Calculations on Sr2CaCu4O8 (Cmmm) with r2SCAN meta-GGA yield a reflectance (λ = 450 nm) of 31 %, a reflectance (λ = 550 nm) of 26 %, a reflectance (λ = 633 nm) of 35 % and a reflectance (λ = 650 nm) of 37 %.
Calculations on O4PbRb4 (P-1) with r2SCAN meta-GGA yield an elastic stiffness constant C45 of -2.2 GPa, an elastic stiffness constant C46 of 0.6 GPa and an elastic stiffness constant C56 of -0.1 GPa.